Computed values

Task: estimate the r²SCAN result for a Zn atom (bonded to 4 O; 3.24 Å from the defect) at an O vacancy holding one H (charge +1; as H on metal; the missing O was bonded to 1 In, 1 Ga and 1 Zn; nearest metals Ga at 1.5 Å, Zn at 2.4 Å, In at 3.3 Å, Zn at 3.4 Å and Zn at 3.4 Å) in amorphous InGaZnO₄ with a low mass density of 5.24 g cm⁻³ (remark: not checked against measurements; a learned potential made the glass; without the cell's charged background, about 0.2 eV higher per unit of positive charge; with the core hole its sign may differ).
Answer: initial-state Zn 1s binding energy relative to the average for zinc in the defect-free film 0.05 eV and initial-state zinc 1s core-electron binding energy minus that of the same atom without the defect -0.12 eV